Task: estimate the PBEsol result for tetragonal ZrTiBa2O6 (P4/mmm, #123) (+2% uniaxial strain along [100]).
Answer: energy relative to the unstrained cell 4.180 meV/atom and uniaxial stress, positive in tension 5.100 GPa

Task: estimate the AM05 result for tetragonal Co2Mn2N (P4/mmm, #123) (+2% biaxial strain in the (110) plane).
Answer: calculated band gap 0.00 eV

Q: What does SCAN give for hexagonal AlGaSc2O6 (P-6m2, #187) (-0.75% uniaxial strain along [1-100])?
A: The mean electron mass is 0.58 electron masses.

Q: What does LDA give for cubic PtNi (Pm-3m, #221)?
A: The density of states within about 0.2 eV of the Fermi level is 1.729 states/eV per atom.

Task: estimate the PBEsol result for cubic TiHfPb2O6 (Fm-3m, #225).
Answer: energy of formation -2.52 eV per atom

Q: What does MACE-MPA-0 (machine-learned potential) give for tetragonal InScYN3 (I4mm, #107)?
A: The elastic constant C44 is 109.2 GPa.

Task: estimate the HSE06@PBE result for SnGeSSe (Pm).
Answer: calculated smallest direct gap 1.409 eV

Task: estimate the HSE06 result for tetragonal Ti2ZrPb3O9 (P4/mmm, #123) (remark: doubtful: the step to a band edge, which was taken from another method's bands, may not hold here).
Answer: calculated band gap 2.99 eV

Q: What does MS2 give for RbNaBeF4 (P63) (on the lattice of KNaBeF4) (remark: doubtful)?
A: The hole mass (harmonic mean over directions) is 6.036 m_e.

Task: estimate the PET-OMat-S (machine-learned potential) result for rhombohedral LuTlTe2 (R-3m, #166).
Answer: bulk modulus 31 GPa

Q: What does PBEsol give for orthorhombic TiZrCr2N4 (Pmm2, #25) (+1.5% uniaxial strain along [010], other dimensions held)?
A: The mean distance to the nearest neighbour is 2.075 Å, the shortest distance from N to its first shell of neighbours is 2.029 Å and the longest distance from N to its first shell of neighbours is 2.206 Å.

Q: What does revPBE give for monoclinic Cu3Ni2 (C2/m, #12) (remark: doubtful)?
A: The density of states within about 0.2 eV of the Fermi level is 0.758 states/eV per atom.

Q: What does MS2 give for hexagonal SiC (P63mc, #186) (+1.6% biaxial strain in the (0001) plane)?
A: The calculated smallest direct gap is 3.394 eV.
When unstrained SiC (cubic, F-43m) is measured, the smallest direct gap is 6.0 eV (300 K).

Task: estimate the PBE result for In3Ga3AlAs7 (R3m).
Answer: volume 26.2 Å³ per atom

Q: What does r²SCAN give for La-123 (Cu3LaBa2O7) (+1.5% biaxial strain in the (001) plane)?
A: The volume is 14.0 Å³ per atom.

Q: What does SevenNet-l3i5 (machine-learned potential) give for rhombohedral Al2GaScO6 (R3, #146)?
A: The shear modulus (Hill average) is 100.2 GPa, the Young's modulus (Hill average) is 257.4 GPa, the elastic constant C11 is 369.8 GPa, the elastic constant C12 is 163.5 GPa, the elastic constant C13 is 108.8 GPa and the elastic constant C33 is 312.6 GPa.